Simulation summary

Within DFT-PBEsol, the (001) surface of MoAl in Fd-3m (6.2 Å film) is found to have a WF of 4.03 eV.

Within DFT-r2SCAN, BaSrV₄Mo₂O₁₆ in No. 12 is found to have a net magnetic moment μ of 0.17 μB per atom.

Within vdW-DF2, a thin (101̄0)-oriented layer of Zr₃Mn₃Ge₂Si (about 11 Å thick (on the ordered crystal's own axes), with Sn for the outermost Ge) is found to have a WF of 3.71 eV.

A substitutional Ga impurity at the Sn site (GaSn) (site 2 of 2) in TiPd₁₂Sn₃ in No. 123 (1 in 6) was studied in DFT-PBEsol, where its density of electronic states g(E) within roughly 0.4 eV on either side of the Fermi level equals 0.403 states/eV per atom.

Within DFT-r2SCAN, Nb substituting for Pd in delafossite PdCoO2 in R-3m (1 in 7) is found to have a substitution energy of -1.74 eV.

BaMgZn₂Ga₂ in No. 164 was studied in DFT-PBEsol, where its lowest zone-center optical phonon frequency (negative if imaginary) equals 62.68 cm^-1.

Within DFT-PBEsol, Sn₄SeS₄ in No. 87 is found to have an average volume per atom of 24.4 Å³/atom.

K₃H₂Cl in No. 164 was studied in DFT-r2SCAN, where its Hill-averaged shear modulus GH equals 10.08 GPa, its Young's modulus E in the Hill approximation equals 24.71 GPa, its C11 equals 27.10 GPa, its C12 equals 8.60 GPa, its C13 equals 9.35 GPa and its C33 equals 26.29 GPa.

MgPb4S2Se3 in Cm was studied in DFT-HSE06, where its computed largest energy gap near the Fermi level equals 0.714 eV and its computed HOMO-LUMO energy gap ΔEHL equals 0.714 eV.

the (100) HfTi₂O surface in No. 65 (4.6 Å film) was studied in HSEsol+SOC, where its computed band-gap energy equals 0.00 eV.

Within DFT-r2SCAN, the (112̄0) Zr₂Zn₂GaAl surface in No. 187 (8.5 Å film) is found to have a WF of 4.46 eV.

Within vdW-DF2, a neutral vacant Zr site (VZr) (site 2 of 2) in HfZr₄C₅ in No. 12 (30-atom cell, from the pure elements) (remark: doubtful: it includes the strain energy of another functional's geometry) is found to have a defect formation energy of 7.96 eV.

the (100) Au₃Cu₇ surface in No. 12 (6.6 Å film) was studied in HSEsol, where its density of electronic states g(E) within roughly 0.2 eV on either side of the Fermi level equals 0.248 states/eV per atom.

Within PET-MAD-S 1.6 (machine-learned potential), a neutral vacant Al site (VAl) in ZrNbAl₄ in No. 216 (24-atom cell, from the pure elements) is found to have a defect formation energy of 1.42 eV.

Within PET-MAD-S 1.6 (machine-learned potential), a neutral Hf vacancy (11-fold site) in Hf6SiBi2 in P31m (27-atom cell, from the pure elements) is found to have a defect formation energy of 1.84 eV.

Within DFT (LDA), a neutral vacant Ge site (VGe) (site 7 of 8) in Sn₅Ge₈C in No. 8 (42-atom cell, from the pure elements) (remark: doubtful: it includes the strain energy of another functional's geometry) is found to have a defect formation energy of 2.10 eV.

the (112̄0) Co₂Cu₅ surface in No. 166 (6.2 Å film) was studied in optPBE-vdW (remark: doubtful: it includes the strain energy of another functional's geometry), where its surface formation energy equals 1.85 J/m2.

Within DFT-r2SCAN, Sn substituting for Ga (next to 2 Al and 3 Ga) in LaGa6Al in P4/mmm (1 in 24) is found to have a lattice constant a of 4.711 Å, a unit-cell parameter c of 7.337 Å, an avg. dopant–NN distance (5 neighbors) of 2.767 Å and a relative variation of the volume per atom of 1.902 %.

Within DFT-PBEsol, In₆PSb₅ in No. 12 is found to have a density of electronic states g(E) within roughly 0.4 eV on either side of the Fermi level of 0.537 states/eV per atom.

Within HSE12, the (010) Al₂BAs₃ surface in No. 44 (5.7 Å film) is found to have a computed lowest direct bandgap of 1.254 eV.

Within PET-OMat-S (machine-learned potential), a neutral vacant Se site (VSe) (site 3 of 4) in Cd₅ZnSe₄Te₂ in No. 8 (36-atom cell, from the pure elements) is found to have a defect formation energy of 2.67 eV.

Within DFT-HSE06, Cs2PdH4 in P42/mnm is found to have a lattice constant a of 6.211 Å, a unit-cell parameter c of 9.037 Å, a mass per unit volume of 3.585 g/cm3, an average distance from each atom to its closest neighbor of 2.082 Å and a shortest interatomic distance of 1.648 Å.

A neutral vacant Sb site (VSb) (next to 2 S and 4 Te) in Sb₆S₂Te₇ in No. 2 (30-atom cell, from the pure elements) was studied in r2SCAN+D3(BJ) (remark: doubtful: it includes the strain energy of another functional's geometry), where its defect formation energy equals 1.19 eV.

Within DFT (LDA), a substitutional As impurity at the P site (AsP) in PuP in No. 225 (1 in 16) is found to have a substitution energy of 0.41 eV.